DFT results

Q: What does r²SCAN on r²SCAN+rVV10 geometries give for an O atom (in Cl3H2HfO3Zr; bonded to Hf and Zr) of the adsorbed product of the step Zr-O-H* + HfCl4 → Zr-O-HfCl3* + HCl (earlier: ZrCl4 binds at O-H and loses Cl as HCl, then H2O replaces the grafted group's Cl with OH, releasing HCl (three times)) on low-cristobalite SiO2 (101) facet terminated by single silanols at 4.9/nm² (coverage 0.61 per nm²) (remark: the product may have lower forms)?
A: The Bader atomic charge q(O) in the electronic ground state is -1.21 e, the final-state Bader charge of O, including the core-hole charge is -0.73 e and the adsorbate's uptake of Bader electrons in response to core ionisation (overstates the charge transfer) is 0.15.